Computed values

| Crystal | Space group | Case | Theory | Result |
|---|---|---|---|---|
| ordered MoS₁.₅Se₀.₅ | - | freestanding sheet, +1.2% biaxial strain in its plane | BLYP | calculated band gap 1.29 eV |
| MgCd₄Zn₃O₈ | Pm | +1.2% uniaxial strain along [001] | r2SCAN | volume 14.0 Å³/atom |